Simulation summary

Calculations on Ag5HgSbO6 (P-31c) with DFT (r2SCAN) yield a formation energy of -0.60 eV atom⁻¹.

With r2SCAN+U+rVV10, we obtain for VFrCl3 (P63/mmc, #194) a formation energy of -1.96 eV atom⁻¹.

Calculations on Ag4Ca3Ge4 (Immm, #71) with DFT (r2SCAN) yield a formation energy of -0.41 eV atom⁻¹.

Calculations on CrSrCsS4 (P21/m, #11) with r2SCAN+rVV10 yield a formation energy of -1.37 eV atom⁻¹.

With DFT (r2SCAN), we obtain for Bi3RbO4Cl2 (Amm2, #38) a formation energy of -1.51 eV atom⁻¹.

With r2SCAN+rVV10, we obtain for LuLi3Br6 (C2/c, #15) a formation energy of -1.86 eV atom⁻¹.

Calculations on CmTiO4 (P2/c, #13) with DFT (r2SCAN) yield a formation energy of -3.12 eV atom⁻¹.

Calculations on CuRuCaGe2 (I-4m2, #119) with DFT (r2SCAN) yield a formation energy of -0.42 eV atom⁻¹.

Calculations on RuPb2O5 (I4mm, #107) with r2SCAN+rVV10 yield a formation energy of -1.12 eV atom⁻¹.

Calculations on CrCaBa2N4 (Pmmn, #59) with DFT (r2SCAN) yield a formation energy of -1.00 eV atom⁻¹.

Calculations on K2NpB2O6 (R-3m, #166) with DFT (r2SCAN) yield a formation energy of -2.77 eV atom⁻¹.

With DFT (r2SCAN), we obtain for NiCo8Si4B2 (I-42m, #121) a formation energy of -0.36 eV atom⁻¹.

Calculations on In3PuBr6 (P21/c) with r2SCAN+U yield a formation energy of -1.24 eV atom⁻¹.

Calculations on YVW2O8 (P2/c) with r2SCAN+U yield a formation energy of -2.60 eV atom⁻¹.

With DFT (r2SCAN), we obtain for Hf4ZnGe (P4/mcc) a formation energy of -0.42 eV atom⁻¹.

Calculations on Ba3PbHf2O9 (P-3m1) with DFT (r2SCAN) yield a formation energy of -3.08 eV atom⁻¹.